First-principles data

Task: estimate the ωB97M-V/SMD//B3LYP-D4 with no outer waters result for HfCl(OH)₅²⁻ (aq) (geometry: octahedral, multiplicity: 1).
Answer: Hf-Cl bond order (Wiberg) 0.46, lowest Hf–hydroxide bond order (Wiberg) 0.64 and maximum hafnium–hydroxide bond order (Wiberg) 0.72

Task: estimate the r²SCAN ΔSCF on r²SCAN+rVV10 geometries result for a C atom (in a molecule with no bond to the surface; bonded to H and 2 N; C-N 1.32 to 1.36 Å) of intact adsorbed 1,2,4-triazole on (101) surface of α-cristobalite SiO₂ with a single-silanol density of 4.9 nm⁻² (surface coverage 0.61 nm⁻²) (remark: not checked against measurements).
Answer: core-level C 1s binding-energy shift (relative to C bonded to H and 2 N in gaseous triazole, 1.32 and 1.36 Å from its heavy neighbours) 0.42 eV, initial-state part of the C 1s shift (relative to C bonded to H and 2 N in gaseous triazole, 1.32 and 1.36 Å from its heavy neighbours) 1.26 eV and final-state (screening) part of the C 1s shift (relative to C bonded to H and 2 N in gaseous triazole, 1.32 and 1.36 Å from its heavy neighbours) -0.84 eV

Task: estimate the PBEsol ΔSCF on r²SCAN geometries result for tungsten substituting for indium in bixbyite In₂O₃ (charge +3, on the In site with 6 O at 2.13 to 2.23 Å, atom: In with 6 O at 2.13 to 2.40 Å, 3.4 Å from the defect) (remark: such values missed their lab check, which had only other elements).
Answer: indium 3d core-electron binding energy minus its value at the same site in the defect-free lattice 1.16 eV and In 3d core-level binding energy shift relative to the average over In sites in the perfect crystal 1.13 eV

Task: estimate the r²SCAN+rVV10 result for tetragonal (P42/nmc) Hf0.5Zr0.5O2 with La on 6.25% of the cation sites, Sc on 6.25% of the cation sites and compensating vacancies on 3.12% of the O sites (stress-free, one quasi-random Hf14Zr14La2Sc2O62 cell).
Answer: Q_Bader(La), mean 2.15 e, Q_Bader(Hf), mean 2.73 e, Q_Bader(Zr), mean 2.69 e, Q_Bader(Sc), mean 2.12 e and Q_Bader(O), mean -1.36 e

Task: estimate the r²SCAN ΔSCF on r²SCAN+rVV10 geometries result for a surface Si atom (bonded to 3 Si, and to Cl of the adsorbate; 1.8 Å below the adsorbate-free surface's top heavy atom) beside reacted Cl2 (split into Cl (on Si) and Cl (with no bond to the surface)) on NH₂/H-terminated Si(100)-(2×1) (one of each per dimer, all NH₂ on the same side of the dimer row) (surface coverage 0.85 nm⁻²) (remark: other products may be lower).
Answer: EB(Si 2p3/2) (adsorbate-free surface E_vac = 0, calibrated to one experimental line) 104.11 eV, Si 2p3/2 relative binding energy (substrate line set to zero) 0.86 eV, initial-state part of BE(Si 2p3/2) − BE(substrate Si 2p3/2) 0.66 eV and ΔBE_final(Si 2p3/2) vs. substrate peak 0.20 eV

Task: estimate the B2GP-PLYP-D3(BJ)//ωB97X-D3(BJ) result for gaseous C3F3 (name: trifluoropropargyl radical).
Answer: adiabatic ionisation energy 7.97 eV and adiabatic electron affinity Eea 2.09 eV

Task: estimate the r²SCAN on r²SCAN+rVV10 geometries result for a Cl atom (in Cl5W; bonded to W; Cl-W 2.32 Å) of reacted WCl6 (split into Cl5W (on Ir and O) and Cl (on Ir)) on Ir(111), with a quarter layer of O in fcc hollows (2×2) (coverage 0.98 per nm²) (remark: other products may be lower).
Answer: Bader effective charge of chlorine in the ground state -0.49 e, Q_Bader of Cl (final state, incl. core-hole charge) 0.05 e and extra electrons in the adsorbate's Bader volumes with the core hole relative to the ground state (overestimate of charge transfer) 0.89

Task: estimate the a collision-limit estimate on CCSD(T)//PBE0-D3(BJ) result for the gas-phase reaction BF3 → BF2 + F (remark: not checked against measurements).
Answer: log10 of an upper bound on the high-pressure rate constant in s⁻¹ at 200 °C -60.5, log10 of an upper bound on the high-pressure rate constant in s⁻¹ at 300 °C -46.8 and log10 of an upper bound on the high-pressure rate constant in s⁻¹ at 400 °C -37.2

Q: What does HSE give for aluminum substituting for silicon in Si₂N₂O in Cmc2₁, no. 36 (lowest-energy configuration for each charge state) (remark: not checked against measurements)?
A: The ΔEf (q = -1, EF = E_VBM) at a hydrostatic volume change ΔV/V0 = -1.5% is 113 meV, the ΔEf (q = -1, EF = E_VBM) at a hydrostatic volume change ΔV/V0 = +1.5% is -114 meV, the change in defect formation energy at -2% biaxial strain in the (001) plane for charge state -1, with the Fermi level at the VBM is 266 meV, the change in defect formation energy at +2% biaxial strain in the (001) plane for charge state -1, with the Fermi level at the VBM is -276 meV, the change in defect formation energy at -1% strain under uniaxial stress along [100], charge state -1, Fermi level at the VBM is 65 meV and the change in defect formation energy at +1% strain under uniaxial stress along [100], charge state -1, Fermi level at the VBM is -71 meV.

Task: estimate the r²SCAN + T-matrix and Boltzmann transport result for As on P's site in zinc-blende GaP in F-43m (neutral, 1e20 defects/cm³, 300 K, relaxation-time approximation) (remark: this method missed its lab check).
Answer: frequency below which phonons carry 50% of the heat 1.8 THz and phonon mean free path Λ corresponding to a normalized cumulative thermal conductivity of 50% 650 nm

Task: estimate the r²SCAN+rVV10 result for one Ti atom on an ideal, vacancy-free InSe ML membrane (freestanding) (remark: this method missed its lab check; the highest hop lies on one face, not in the crossing).
Answer: energy of the transition state for crossing the sheet, with the free atom as zero -1.54 eV and saddle-point energy for Ti permeation through the sheet, relative to bulk Ti 3.34 eV

Q: What does LC-ωPBE-D3(BJ)/SMD//B3LYP-D4 give for the aqueous reaction SiF3(Si(SiH3)3) + H2O → SiF3(OH) + SiH(SiH3)3 (undissociated molecules at 1 mol/L in pure water, no explicit solvent) (remark: checked against only a few measurements)?
A: The reaction free energy at 25 °C is -92.0 kJ/mol.

Q: What does rev-vdW-DF2 give for SiClOCH(CH₂N(CH₃)₂)(CH₃) adsorbed on Ni/Si-terminated NiSi(111)?
A: The shortest N–Si bond length between adsorbate and surface is 2.07 Å, the shortest Si(adsorbate)–Si(surface) bond length is 2.40 Å, the maximum C-C bond length within the adsorbate is 1.54 Å, the largest C-N bond length inside the adsorbate is 1.51 Å, the adsorbate C–O bond length is 1.43 Å and the adsorbate O–Si bond length is 1.66 Å.

Task: estimate the PBE0-D3(BJ)//ωB97X-D3(BJ) result for Pd⁻ production from gas-phase PdBr by electron attachment with Br atom loss (remark: not checked against measurements; includes a large, rough spin-orbit shift).
Answer: reaction threshold energy from thermochemistry at 0 K 1.97 eV

Q: What does harmonic transition-state theory on RPBE//rev-vdW-DF2 give for SiBrN(CH₃)₂* → N(CH₃)₂* + SiBr* on Si-terminated C54-TiSi₂(111)?
A: The log10 of the forward rate constant in s⁻¹ at 200 °C is 6.6, the log10 of the forward rate constant in s⁻¹ at 300 °C is 7.6 and the log10 of the forward rate constant in s⁻¹ at 400 °C is 8.4.

Q: What does r²SCAN on r²SCAN+rVV10 geometries give for a Cl atom (in Cl3Hf; bonded to Hf, and to Cu of the surface; one of 2 alike) of the adsorbed product of the step HfCl4 → HfCl3* + Cl* on bare Cu₂O (111) substrate (surface coverage 0.81 nm⁻²) (remark: another termination may be more stable; the surface is metastable, as it has a lower form; the product may have lower forms)?
A: The Bader effective charge of chlorine in the ground state is -0.59 e and the initial-state ΔBE(Cl 2p3/2) range across like atoms (max − min) is 0.15 eV.

Q: What does HISS give for a Si vacancy near the interface of pseudomorphic Si0.5Ge0.5 on Si(001) (2.1 Å into the Si0.5Ge0.5 from interface 1, at a site bonded to 2 Ge + 2 Si, Fermi level at the VBM of Si0.5Ge0.5, against Si) (remark: one site in one model; not checked against measurements)?
A: The E_f (q = -1) is 4.45 eV and the E_f (q = -2) is 5.16 eV.

Q: What does CCSD(T)//ωB97X-D3(BJ) give for the gas-phase electron-impact dissociative ionization Co(CO)(NO)(OH₂) + e⁻ → NO⁺ + Co(CO)(OH₂) + 2e⁻ (remark: not checked against measurements; some of this molecule's thresholds have a large triples correction; spin-contaminated)?
A: The reaction threshold energy from thermochemistry at 0 K is 10.90 eV.

Task: estimate the HSE06 on r²SCAN geometries result for an O atom (bonded to 3 Ga; 3.29 Å from the defect) at interstitial H (charge +1; as a hydroxyl; nearest metals Ga at 2.5 Å, Ga at 2.5 Å, Ga at 2.7 Å, Ga at 2.8 Å and Ga at 3.1 Å) in a-In-Ga-O (cation ratio In:Ga = 1:5) (remark: such values missed their lab check; a learned potential made the glass).
Answer: ¹⁷O NMR quadrupolar coupling parameter C_Q 5.56 MHz

Task: estimate the PBE0-D3(BJ) result for the gas-phase reaction Ti(N(CH3)2)2Cl2 → Ti(CH3NCH2)Cl2 + HN(CH3)2 (remark: the same calculation in ωB97M-V missed its lab check on main-group barriers; the saddle lies below the separated products).
Answer: Eyring activation enthalpy at 298 K (single step) 148.2 kJ/mol and activation entropy ΔS‡ at 298 K, 1 bar, one step -14 J/(mol K)

Task: estimate the r²SCAN ΔSCF result for an O atom (neighbours Ga at 1.81 Å (which has 4 O), Ga at 1.87 Å (4 O), Zn at 1.95 Å (4 O)) in amorphous In-Ga-Zn oxide (In:Ga:Zn = 4:1:1) (defect-free, quenched sample 2) (remark: not checked against measurements; a learned potential made the glass).
Answer: ΔBE(O 1s) relative to the O mean in the defect-free film 0.64 eV

Q: What does RPBE on rescaled r²SCAN geometries give for the N-S pair (interstitial N and S off-centre on a vacant Al site) in Al in Fm-3m (108-site supercell, 3.49 Å apart, sharing 1 host neighbour, N beside 4 Al, S beside 3 Al) (remark: not checked against measurements; takes r2SCAN's k-mesh correction, which is too large for this functional; may include binding to the vacancy beside S)?
A: The binding energy (positive for attraction) is 0.162 eV.

Task: estimate the r²SCAN+rVV10//rev-vdW-DF2 result for SiOCH₃ on Si-terminated HfSi(210) (b < c < a setting) (remark: the same calculation in rev-vdW-DF2 missed its lab check).
Answer: ΔE_form (ref. CH₄(g), H₂O(g), SiH₄(g), H₂(g)) 0.02 eV

Q: What does HSE06 (relaxed in HSE06) give for a substitutional nitrogen impurity (N_O) in amorphous InGaZnO₄ (O site, original bond lengths 1.91 Å (Zn) and 2.16, 2.16, 2.29 Å (In), Fermi energy at the CBM, relative to ½N₂ and ½O₂) (remark: a learned potential made the glass; not checked against measurements, and a related check on crystals missed; one site in one model)?
A: The E_f (q = +1) is 6.29 eV, the E_f (q = 0) is 4.94 eV and the E_f (q = -1) is 3.91 eV.